Simulation summary

HSE06-D3(BJ)//r2SCAN+rVV10 run on amorphous SiO2 with 4.1 OH/nm², reaction [C4H9O3P]H* + MoF6 → [C4H9O3P]MoF5* + HF at a full inhibitor layer of butylphosphonic acid (bound by BuPO3H2 + OH* → PC4H10O3* + H2O; 3.4 per nm²), 1.45 nm² of surface per supercell (remark: not checked against measurements; from a constrained structure, not a true saddle; one patch of a glass that a learned potential made; the products lie above the transition state; the slab has a lower form; the top may be a constrained point on the way into the layer) finished: transition-state energy relative to the separated reactants = 0.24 eV
r2SCAN meta-GGA run on amorphous In-Ga-Zn oxide (In:Ga:Zn = 1:3:2), H atom (neighbours Zn at 1.79 Å (which has 4 O), Ga at 1.95 Å (5 O); nearest O at 2.37 and 2.49 Å) at interstitial H (charge 0; as H on metal; nearest metals Zn at 1.8 Å, Ga at 1.9 Å, Ga at 2.8 Å, Ga at 2.8 Å and Zn at 3.1 Å) (remark: a learned potential made the glass; this form is never the stable one in HSE06) finished: ¹H isotropic hyperfine coupling constant = 748 MHz, A_min(¹H) (hyperfine principal value of smallest magnitude) = 746 MHz, intermediate-magnitude principal value of the ¹H hyperfine tensor = 746 MHz, A_max(¹H) (hyperfine principal value of largest magnitude) = 752 MHz
DD-PBE0 on HSE06 geometries run on diamond cubic Si (space group Fd-3m), interstitial Ru, charge +1, spin 1/2, about D2d symmetry, nucleus: Si with 4 Si at 2.35 to 2.37 Å, 4.51 Å from the atom with the most spin, mean of 8 alike (remark: the isotropic part lacks core polarization) finished: ²⁹Si a_iso = -4.41 MHz, silicon-29 dipolar hyperfine coupling constant (A∥ − A_iso)/2 = -0.41 MHz
RPBE//rev-vdW-DF2 run on adsorbed CH3NHC on Ru(10-11) (remark: the same calculation in rev-vdW-DF2 missed its lab check) finished: formation energy referenced to gas-phase CH4, NH3 and H2 = 2.09 eV
r2SCAN+rVV10 run on H-covered RuAl(110) at a coverage of 16.0 H atoms/nm², starting from the clean surface, removal of one surface atom as AlH3(g), periodic surface cell, 1.00 nm² in area (remark: not checked against measurements; an upper bound; r2SCAN+rVV10's magnetism here may be an artefact) finished: energy required for removal at the least strongly held site found, any ligands being taken from the surface = 6.92 eV
r2SCAN+rVV10 with HSE06 band edges run on 2H-tungsten(IV) sulfide, C_i (remark: a lower state may be missing) finished: E_ZPL (electron capture, initial charge 0) = 0.94 eV, Franck–Condon shift for electron capture at charge 0 = 0.51 eV, mean phonon energy ħω for electron capture at q = 0 = 24 meV, lower-bound estimate of the Huang–Rhys parameter S for electron trapping in charge state 0 = 21.3, classical ΔEb for nonradiative electron capture at charge 0 = 0.09 eV, PL FWHM (300 K, electron capture, initial charge 0) = 0.39 eV
r2SCAN + dilute-defect thermodynamics run on Al-Mo compound Al8Mo3 (space group C2/m), Al-rich by 0.2 at.%, β = 101° (remark: this method missed its lab check on diffusion in compounds; a lower path may exist; uses lower magnetic states in which it wasn't relaxed) finished: effective diffusion activation energy, Mo vacancy mechanism, c direction, 300 °C, including vacancy formation and migration = 4.86 eV, apparent c-axis diffusion activation energy at 300 °C, Al antisite–vacancy complex mechanism, formation plus migration = 5.66 eV, total effective activation energy along c for diffusion by vacancy pairs (divacancies) at 300 °C, formation plus migration = 5.94 eV
ωB97M-V/SMD//B3LYP-D4 run on solution-phase reaction Si(OH)3(NH2) + H2SO4 → NH3 + Si(OH)3(OS(O)2(OH)) with water as the solvent, undissociated solutes at 1 mol L⁻¹ in pure water, no explicit solvent molecules (remark: checked against only a few measurements) finished: reaction free energy at 25 °C = -30.0 kJ mol⁻¹, electronic energy difference ΔEel (products minus reactants) = -39.6 kJ mol⁻¹
HSE06 hybrid DFT run on α-Al2O3 (space group R-3c), Ge on Al's site next to a vacancy of Al, charge -1, spin 1/2, about C1 symmetry, nucleus: Al with 6 O at 1.86 to 1.94 Å, 1.89 Å from the atom with the most spin (remark: the isotropic part lacks core polarization) finished: isotropic ²⁷Al HFCC = -19.5 MHz, axial part b of the aluminum-27 hyperfine interaction (A∥ = A_iso + 2b) = 1.11 MHz
harmonic transition-state theory on optB88-vdW//rev-vdW-DF2 run on splitting of surface-bound NO into adsorbed nitrogen and oxygen atoms on Al/Rh-terminated RhAl(110) (remark: the same calculation in rev-vdW-DF2 missed its lab check on barriers) finished: log10 kf(200 °C) in s⁻¹ = 9.5, log10 kf(300 °C) in s⁻¹ = 10.0, log10 kf(400 °C) in s⁻¹ = 10.3, log10 of the reverse reaction rate per site in s⁻¹ at unit coverages and 300 °C = -10.8
DFT (PBEsol) run on (In, H) co-doped anatase TiO2 (2 In_Ti + 2 H_i in 8 f.u.), lowest-energy arrangement identified, zero stress, space group P1, ideal anatase setting with a ≤ b, monodomain, clamped (constant-strain) response at 0 K (remark: the same calculation in r2SCAN+rVV10 missed its lab check) finished: relative permittivity εr in the b direction from the D–E chord between ±1 MV/cm = 66.7, polarisation response to a 1 MV/cm field along b, in the less polarisable sense = 5.73 μC/cm2, energy storage density at 1 MV/cm along b, in the stiffer direction = 2.77 J/cm³, field-induced polarization at 1 MV/cm along b in the softer sense = 5.90 μC/cm2, Wst (1 MV/cm, E ∥ b, softer sense) = 2.84 J/cm³
HSE06 hybrid DFT run on sinoite (disilicon dinitride oxide), Fe_i finished: minimum Fe–O interatomic distance in charge state +2 = 2.11 angstrom, minimum Fe–O interatomic distance in charge state +1 = 2.20 angstrom, minimum Fe–N interatomic distance in charge state -1 = 2.05 angstrom, minimum Fe–N interatomic distance in charge state -2 = 2.03 angstrom, minimum Fe–N interatomic distance in charge state -3 = 2.01 angstrom
RPBE on r2SCAN geometries run on molybdenum (space group Im-3m), molybdenum vacancy at the unstable stacking fault (USF) on (112) for a slip vector of 1/2[11-1] (remark: not checked against measurements; may be too low, as whole planes slid) finished: E_seg at the site nearest the fault plane, negative for binding = -1.554 eV
RPBE//r2SCAN+rVV10 run on bare C54-TiSi2(001), butanethiol adsorbed, 1.57 nm² cell (remark: not checked against measurements; the slab has a lower form) finished: adsorption energy of the intact molecule, negative when bound = -0.23 eV
scalar-relativistic PBE0 run on isolated system of two neutral niobium atoms, head-on approach along the lowest potential curve found, at the stated c.m. energy (remark: not checked against measurements) finished: apsis of the collision at 1000 eV = 0.661 angstrom, apsis of the collision at 3000 eV = 0.4703 angstrom
HSE06 on r2SCAN geometries run on InGaZnO4 (amorphous, quench rate = 3 K/ps), Ga atom (bonded to 5 O; 2.29 Å from the defect) at an O vacancy holding one H (charge +1; as H on metal; the missing O was bonded to 2 Ga and 2 Zn; nearest metals Zn at 1.6 Å, Zn at 2.2 Å, Ga at 2.3 Å, Ga at 2.6 Å and Ga at 3.5 Å) (remark: such values missed their lab check; a learned potential made the glass) finished: ⁷¹Ga QCC (C_Q) = -15.1 MHz
r2SCAN+rVV10 run on h-BN (monolayer, free-standing), defect: Mo_B (remark: the electrons may not be bound; such values missed their lab check) finished: (-/0) charge transition level above the VBM = 4.59 eV, defect level ε(0/-1) with respect to the vacuum level = -1.45 eV
PBEsol + Boltzmann transport with electron-phonon scattering run on Sr-Tl compound SrTl (space group Pm-3m) (remark: the same calculation in r2SCAN missed its lab check; the phonons aren't converged) finished: intrinsic (phonon-limited) resistivity ρ at 295 K = 30.4 μΩ cm, phonon-limited electron mean free path at 295 K, calculated as ρλ divided by the phonon-limited resistivity = 4.49 nm
r2SCAN + Boltzmann transport with a constant mean free path run on barium palladium germanide Ba2Pd5Ge4 (space group Cmce), geometry optimized at the r²SCAN level, axis convention c < a < b (remark: this method missed its lab check; the bands' parts of the mean Hall coefficient nearly cancel, so unequal scattering could change even its sign; so anisotropic that a polycrystal's value can lie far from the mean) finished: ordinary Hall coefficient R0 at 295 K in a weak field parallel to a (negative for electron-like carriers) = -0.951 ×10⁻¹⁰ m³/C, 295 K ordinary Hall coeff. (low field, B along b, − for electrons, + for holes) = 4.66 ×10⁻¹⁰ m³/C, RH (ordinary, B → 0, B ∥ c, T = 295 K, negative if electron-like) = 2.17 ×10⁻¹⁰ m³/C, directional mean of the ordinary Hall coefficient for ωcτ ≪ 1 at 295 K (RH < 0 for electrons) = 1.96 ×10⁻¹⁰ m³/C
LDA on r2SCAN+rVV10 geometries run on freestanding HfO2 membrane with (110) faces and 8 cation layers, derived from the monoclinic P21/c polymorph, surface loading of 2 H2O for every 38 Å² of each face (remark: not checked against measurements) finished: E_form from bulk monoclinic P21/c and free molecular H2O at 0 K = 11.5 meV per cation
rev-vdW-DF2 run on SiH3Cl* → SiH2Cl* + H* on the Si-terminated tetragonal MoSi2(112) surface finished: TS Si···H distance (bond cleavage) = 1.61 angstrom, transition-state imaginary-mode wavenumber with immobile slab atoms, sign dropped = 90 cm-1, net adsorbate charge at the transition state from Bader analysis = -0.22 e, ZPE difference between transition state and initial state = -0.07 eV
HSE06 hybrid DFT run on 4H-carborundum (space group P6_3mc), Ru_C, site 2a, first coordination shell 4 × Si, average site–Si distance 1.89 Å (remark: a charge may not be stable) finished: minimum stable charge q_min = -2 e
ωB97M-V//ωB97X-D3(BJ) run on gas-phase reaction e + BeH2 → BeH + H⁺ + 2e (remark: not checked against measurements) finished: reaction threshold energy from thermochemistry at 0 K = 17.57 eV
DFT (PBEsol) run on supported Ag_6 cluster on bare MgO(100), most stable configuration found, no reaction with the surface (remark: the same calculation in r2SCAN+rVV10 missed its lab check) finished: binding energy per atom relative to isolated adatoms (positive = bound) = 1.29 eV, binding energy of one atom to the rest of the adsorbed cluster, relative to an isolated adatom (positive if bound) = 2.01 eV, formation energy per atom with respect to bulk metal = 1.17 eV, mean adsorption energy per atom relative to free atoms (positive = exothermic) = 1.91 eV, fragmentation energy into adsorbed clusters of 4 and 2 atoms = 1.74 eV, fragmentation energy into adsorbed clusters of 3 and 3 atoms = 2.58 eV
B3LYP-D4/C-PCM run on Si-Sn bond-breaking step in wet etching of SiGeSn (modeled by the SiH2(OH)-SnH3 cluster) by liquid water, model with 3 extra explicit waters, reacting directly in pure water without forming an adduct (remark: this method missed its lab check) finished: Gibbs free energy at 25 °C of the upper point relative to the lower point (points taken from the ωB97M-V barrier) = 56.1 kJ mol⁻¹
ωB97M-V/SMD//B3LYP-D4 run on aqueous-phase scission of the gallium–phosphorus bond in Ga(OH)2(H2O)-PH2 (a molecular model for GaP) by the OH⁻ ion, hydrolysis reaction, 3 additional explicit waters, etchant concentration 1 mol/L (remark: this method missed its lab check; the metal has fewer neighbors than in many solids, so may react far more easily than its film; the metal may hold too few waters; ωB97M-V's barriers on metals are below measured ones) finished: Gibbs free energy barrier at 25 °C (largest rise from the reactants or any preceding minimum) = 89.1 kJ mol⁻¹, decadic logarithm of the Eyring–Polanyi rate per bond in s⁻¹ at 25 °C with etchant at 1 mol dm⁻³ = -2.8
HSE06 (partly with r2SCAN force constants) + T-matrix and Boltzmann transport run on wurtzite gallium mononitride (space group P6_3mc), Ta_Ga, q = +2, defect density 1×10²⁰ cm⁻³, without phonon-carrier scattering, orientational average (remark: the same calculation in r2SCAN missed its lab check on dopants that give free carriers; the defect's scattering is probably a little low; from a small supercell, whose images affect the defect strongly) finished: κ_lat at 300 K with boundary scattering (L = 20 nm) = 15.8 W/(m K), κ_lat at 300 K with boundary scattering (L = 100 nm) = 32.1 W/(m K), κ_lat at 300 K with boundary scattering (L = 1000 nm) = 56.1 W/(m K)
rev-vdW-DF2 run on solid Yb(C5H5)3, molecular crystal, space group P212121, 4 formula units per primitive cell finished: average ytterbium–carbon bond length = 2.641 angstrom, closest approach of carbon and hydrogen atoms in different molecules = 2.65 angstrom, closest intermolecular H···H contact = 2.20 angstrom, closest intermolecular C···C contact = 3.37 angstrom, closest approach of ytterbium and carbon atoms in different molecules = 3.95 angstrom
DFT (PBEsol) run on W_5 cluster on the clean distorted cubic TaN(100) surface (remark: a soft, vacancy-free slab, unlike the real crystal; the same calculation in r2SCAN+rVV10 missed its lab check; reactions weren't searched for, so a lower one may exist) finished: ΔE (surface-bond-breaking vs lowest-energy intact configuration) = -0.83 eV
harmonic transition-state theory on optB88-vdW//rev-vdW-DF2 run on reaction Mo((CH3)3CN)(N(CH3)2)2* → Mo(N(CH3)2)2* + (CH3)3CN* on Si-terminated Mo3Si(110) (remark: the same calculation in rev-vdW-DF2 missed its lab check on barriers) finished: log10 kf(200 °C) in s⁻¹ = 4.1, log10 kf(300 °C) in s⁻¹ = 5.6, log10 kf(400 °C) in s⁻¹ = 6.7, log10 of the reverse reaction rate per site in s⁻¹ at unit coverages and 300 °C = -0.2
r2SCAN+rVV10 run on bare Rh(111) surface, surface Rh atom (bonded to 9 Rh, and to N of the adsorbate; 0.1 Å above the adsorbate-free surface's top heavy atom) beside intact adsorbed HNMe2, at a coverage of 1.01/nm² finished: shortest Rh–Rh bond length = 2.69 angstrom, max. Rh-Rh bond distance = 2.74 angstrom, rhodium–nitrogen bond distance to the adsorbate = 2.15 angstrom
optB86b-vdW run on bilayer WSSe with the Se–Se interface (S–W–Se/Se–W–S) and AbA BcB stacking, stacking notation starts at the bottom, capitals mark anions (remark: not checked against measurements) finished: electrostatic potential offset between vacuum plateaus (top minus bottom) = -37.5 mV, rigid-layer shear mode frequency = 15.1 cm-1, rigid-layer compressional mode frequency = 26.5 cm-1, valence-band splitting Δv(K) between the two highest bands = 47 meV, interlayer electrostatic potential difference (top minus bottom, averaged over each layer's atoms) = -35.5 mV